DFT results

- amorphous SiO₂ surface bearing 4.1 OH groups per nm², reaction [C2H2N3]* + Ru(EtCp)2 → EtCp* + [C2H2N3]Ru(EtCp) (Ru(EtCp)2 = bis(ethylcyclopentadienyl)ruthenium) at a full inhibitor layer of 1,2,4-triazole (bound by triazole + OH* → C2H2N3* + H2O; 3.4 per nm²), less one molecule per cell,, 1.45 nm² periodic slab, gas held at 10 Pa: transition-state theory on r2SCAN+rVV10 (remark: not checked against measurements; a higher saddle may lie on the way; from a constrained structure, not a true saddle; one patch of a glass that a learned potential made; the slab has a lower form; with estimated vibrations) log10 A (s⁻¹), reaction from the adsorbed state, 250 °C 11.1, lg(k/s⁻¹) for the reaction starting from the adsorbed state, 250 °C -24.0
- clean tungsten (110) surface, tetraisopropoxohafnium adsorbed on a full inhibitor layer of acetylacetone (enol) (bound by Hacac → C5H7O2* + ½ H2; 2.7 per nm²), 1.48 nm² periodic slab, gas held at 10 Pa: transition-state theory on r2SCAN+rVV10 (remark: not checked against measurements; with estimated vibrations) log10(equilibrium coverage) of the molecularly adsorbed species at 250 °C, as a fraction of sites and with reactions neglected -8.0
- Sb/1H-MoTe₂ monolayer with one upper-face Te monovacancy (one Sb atom, no substrate), adatom arriving from the upper side, at its relaxed position: r2SCAN+rVV10 (remark: this method missed its lab check) vertical displacement from the sheet midplane, upward positive 1.92 Å
- B2 TiOs, DFT-r2SCAN optimised crystal structure: HSE06 + Boltzmann transport with a constant relaxation time (remark: the same calculation in r2SCAN missed its lab check on Hall coefficients for a constant mean free path) low-field ordinary Hall constant at 295 K (positive if hole-like) 9.54 ×10⁻¹⁰ m³/C
- underdense amorphous InGaZnO₄ of density 4.75 g/cm³, 8 O atoms (those within 4 Å of the defect) at an O vacancy (charge +2; the missing O was bonded to 2 In and 1 Ga; nearest metals In at 2.2 Å, Ga at 2.3 Å, Zn at 2.8 Å and In at 3.3 Å): r²SCAN (remark: not checked against measurements; a learned potential made the glass; includes a lasting rearrangement of the glass; without the cell's charged background, about 0.2 eV higher per unit of positive charge) average initial-state O 1s core-level binding energy shift relative to the same atoms in the defect-free structure 0.30 eV
- free pair of neutral bromine and niobium atoms, most stable electronic state found, E = 0 for the dissociated atoms: scalar-relativistic CCSD(T) (remark: not checked against measurements) V(r = 1.5 Å) 20.15 eV, V(r = 1.6 Å) 11.76 eV, V(r = 2 Å) -1.744 eV, V(r = 2.2 Å) -3.513 eV
- C/IrAl(110), CsCl-type substrate, C coverage of 7.9 atoms/nm² after random deposition and anneal, averaged over 2 independent structures, in-plane cell area 101 Å²: PBEsol + Boltzmann transport (remark: the same calculation in r2SCAN missed its lab check on pure metals; a wider cell would probably scatter more) drift-momentum loss fraction 1 − p on electron scattering (specular = 0) 0.505, resistivity size-effect coefficient per surface, Δρ × t, thick-film limit, average over current directions 20.63 μΩ cm nm, thickness-normalized surface resistivity contribution, Δρ·t per surface, thick film, [001] current direction 15.31 μΩ cm nm, thickness-normalized surface resistivity contribution, Δρ·t per surface, thick film, [1-10] current direction 25.77 μΩ cm nm
- (-111) facet of monoclinic HfO₂ hydroxylated to 2.3 terminal and 2.3 bridging OH sites per nm², band of the C-C stretch of CH bonded to two C (mixed with the bend of CH bonded to two C; the highest in wavenumber of 3 such; 2 modes per cell) at the reacting site after the step OH* + aniline → NHPh* + H2O, cell area 1.3 nm²: GGA-PBEsol (remark: such values missed their lab check in r2SCAN+rVV10; the product may have lower forms) harmonic band position averaged over modes with intensities as weights 1594 1/cm
- amorphous Si3N4 with 4.3 NH2 and 4.3 NH per nm², reaction C5H9O2* + H2 → tBuCOOH + H* at a full inhibitor layer of pivalic acid (bound by tBuCOOH + NH2* → C5H9O2* + NH3; 3.4 per nm²), 1.16 nm² cell, gas at 10 Pa: transition-state theory on rev-vdW-DF2//r2SCAN+rVV10 (remark: r2SCAN+rVV10 missed its lab check on layers' densities and losses; its edge-sharing tetrahedra may be unusually reactive; one patch of a glass that a learned potential made; the slab has a lower form) Arrhenius desorption energy E_des of the gaseous product, T = 250 °C 0.83 eV, log10 of the rate coefficient for desorption of the gaseous product in s⁻¹ at 250 °C 9.2
- electron-induced loss of a singly charged hydrogen cation from gas-phase SnH₂(C₂H₄) leaving neutral SnH(C₂H₄) and 2 free electrons: PBE0-D3(BJ)//ωB97X-D3(BJ) (remark: not checked against measurements) thermochemical threshold at 0 K 16.10 eV
- gas-phase reaction SnEtCl3 → SnCl3 + Et: PBE0-D3(BJ) Sn-C bond distance to the departing ligand in the reactant complex 2.131 Å, total bond order to the leaving ligand (Wiberg-Mayer analysis) 0.84, relaxed force constant of the cleaved bond, before cleavage 208 N/m, net Bader charge on the leaving group in the reactant -0.20 e, D_e to unrelaxed fragments 298 kJ mol⁻¹
- C₄H₅O₆⁻(aq), singlet, protonated at alcohol O ×2 and carboxyl O; ligand, in any protonation state: L-tartrate: B3LYP-D4/C-PCM with 12 explicit outer waters average hydrogen-bond number ⟨N_HB⟩ (donor: solute, acceptor: outer waters) 2, mean number of H-bonds accepted by the solute from the outer waters 7
- reaction Ru(dmbd)* → Ru* + dmbd* on Ru/Si-terminated CsCl-type RuSi(110), dmbd: 2,3-dimethylbutadiene: rev-vdW-DF2 (remark: this method missed its lab check; the barrier may be too low, as DFT didn't follow the whole path; DFT didn't follow the whole path; the saddle is mainly another motion than the bond's breaking) activation energy from the adsorbed reactant 1.98 eV
- wurtzite-type GaN with antimony substituted on 25% of the cation sites, zero stress, one Ga₃₆Sb₁₂N₄₈ special quasirandom structure (SQS): r2SCAN+rVV10 average volume per cation 25.15 Å^3, c/a axial ratio 1.600, u_avg (wurtzite internal parameter) 0.3782
- gaseous AsMe2(hmds), hmds: bis(trimethylsilyl)amido: PBE0-D3(BJ) distance from the central As to the ligand C atom 1.961 Å, distance from the central As to the ligand N atom 1.877 Å, intrinsic atomic orbital charge on the central As 0.70 e, Q_Bader of the central As 1.11 e
- gaseous CFCl2Br⁺, doublet, in loosely held pieces, cation of: bromodichlorofluoromethane: ωB97X-D3(BJ) energy of zero-point vibrations 0.297 eV, lowest harmonic vibrational frequency 55 1/cm, highest harmonic vibrational frequency 1408 1/cm
- reaction NbO(OH)(g) + e⁻ → Nb(OH)(g) + O⁻(g): B2GP-PLYP-D3(BJ)//ωB97X-D3(BJ) (remark: not checked against measurements) thermochemical threshold at 0 K 6.33 eV
- RhCl(CO)₂ + H → Rh(CO)₂ + HCl reaction with all species adsorbed on Rh(111): rev-vdW-DF2 (remark: this method missed its lab check; no saddle, and the path may rise further) top of the proposed energy profile, referenced to the individually adsorbed reactants 1.71 eV
- hexagonal BaZnGe (P6₃/mmc), DFT-r2SCAN optimised crystal structure: r2SCAN with spin–orbit coupling ballistic conductance per unit area across the (0001) plane 0.0643 ×10¹⁵ S/m², ballistic conductance per unit area across the (10-10) plane 0.120 ×10¹⁵ S/m², ballistic conductance per unit area across the (11-20) plane 0.120 ×10¹⁵ S/m², ballistic conductance per unit area across the (10-11) plane 0.115 ×10¹⁵ S/m²
- conversion of surface-bound cyclo[C(CHCH₃)CHCH(O)CHCH] to cyclo[C(CCH₃)CHCH(O)CHCH] by O adatoms, with OH* as co-product, on Ru(10-11): optB88-vdW//rev-vdW-DF2 (remark: the same calculation in rev-vdW-DF2 missed its lab check; a lower path, on which other bonds change too, may exist) activation energy E_a (reference: reactants adsorbed separately) 1.46 eV
- S at the Σ11 (332)[1-10] symmetric tilt grain boundary in bcc Mo, most stable interstitial site, one solute atom per 0.93 nm²: r²SCAN (remark: this method missed its lab check) segregation energy from substitutional solution in bulk molybdenum (negative when the solute is bound) -2.26 eV
- gas-phase reaction ZrCl4(NH2Me) → ZrCl4 + MeNH2: a collision-limit estimate on CCSD(T)//PBE0-D3(BJ) (remark: not checked against measurements) upper-bound log10 k(p→∞) at 200 °C, with k in s⁻¹ 5.9, upper-bound log10 k(p→∞) at 300 °C, with k in s⁻¹ 7.9, upper-bound log10 k(p→∞) at 400 °C, with k in s⁻¹ 9.3
- TaI₃* dissociation to TaI₂* + I* over ε-TaN(10-11) with N termination: optB88-vdW//rev-vdW-DF2 (remark: this method puts whole depositions too far uphill) energy change of the surface reaction, each species adsorbed on its own -0.18 eV
- one Zn atom on free-standing monolayer 1H-WSe2 with two neighbouring empty Se columns, where it lands: r2SCAN+rVV10 Bader charge of Zn 0.21 e, local magnetic moment on the Zn atom from Hirshfeld partitioning 0.00 μ_B, total spin moment M_tot 0 μ_B, nearest-neighbour Zn–W distance 2.56 Å, nearest-neighbour Zn–Se distance 2.57 Å
- N on O's site in amorphous In-Ga-Zn oxide (In:Ga:Zn = 2:3:1), at an O site originally bonded to Ga at 1.95 Å, Ga at 2.12 Å, In at 2.13 Å, In at 2.30 Å: HSE (remark: a learned potential made the glass; not checked against measurements, and a related check on crystals missed; one site in one model) (+/-) CTL above the VBM 1.52 eV
- the reaction CH3CH* → CH3C* + H* on Si-terminated TiSi(210) (axes b < c < a): optB88-vdW//rev-vdW-DF2 (remark: the same calculation in rev-vdW-DF2 missed its lab check) activation energy from the adsorbed reactant 0.96 eV
- B-doped zinc-blende Ga₀.₇₅Sc₀.₂₅N (8.33% of cations replaced), zero stress, one Ga₃₂Sc₁₂B₄N₄₈ special quasirandom structure (SQS): r²SCAN (remark: not checked against measurements) energy above the wurtzite phase 50.6 meV per formula unit
- gas-phase dissociative electron attachment e⁻ + c-C4H7F → C4H7⁻ (SMILES [CH]1CCC1) + F, parent molecule: fluorocyclobutane: B2GP-PLYP-D3(BJ)//ωB97X-D3(BJ) (remark: not checked against measurements) thermochemical threshold at 0 K 5.05 eV
- amorphous In-Ga-Zn oxide (In:Ga:Zn = 5:1:6), Ga atom (bonded to 4 O; 3.30 Å from the defect) at interstitial H (charge -1; as a hydroxyl; nearest metals Zn at 2.4 Å, Zn at 2.5 Å, In at 2.6 Å, In at 2.6 Å and In at 3.1 Å): LAK on r2SCAN geometries (remark: such values missed their lab check; a learned potential made the glass; it may ionize in a larger cell; metals trap two of the electrons, and in HSE06 such forms are almost never as stable as charge +1; includes a lasting rearrangement of the glass) ⁷¹Ga quadrupolar coupling constant C_Q 24.8 MHz
- amorphous In-Ga-Zn-O (In:Ga:Zn = 2:1:2), In atom (neighbours O at 2.13, 2.17, 2.18, 2.18, 2.28 and 2.47 Å; nearest metal In at 3.09 Å; 4.49 Å from the defect) at an O vacancy (charge +1; the missing O was bonded to 2 In, 1 Ga and 1 Zn; nearest metals Ga at 1.8 Å, Zn at 1.9 Å, In at 2.7 Å, In at 2.7 Å and Zn at 3.3 Å): LAK on r2SCAN geometries (remark: not checked against measurements; a learned potential made the glass; the isotropic part lacks core polarization; this form is never the stable one in HSE06) A_iso(¹¹⁵In) 55.5 MHz, A_min(¹¹⁵In) (hyperfine principal value of smallest magnitude) 54.0 MHz, ¹¹⁵In A-tensor principal value (middle by absolute value) 54.1 MHz, ¹¹⁵In hyperfine coupling tensor principal component (largest in magnitude) 58.5 MHz
- ClF₃ adsorbed on a freestanding MoS₂ monolayer with one S vacancy per 16 top-layer S sites, non-dissociative adsorption, θ = 0.72 nm⁻²: rev-vdW-DF2//r2SCAN+rVV10 (remark: not checked against measurements; at best metastable, as a reacted form is lower in r2SCAN+rVV10) ΔE_ads (negative means binding) -0.41 eV
- cubic NbC (Fm-3m): r2SCAN+rVV10 on rescaled r2SCAN geometries heat of formation -0.70 eV per atom [lab value: formation enthalpy -33 kcal/mol (NaCl type, 298 K)]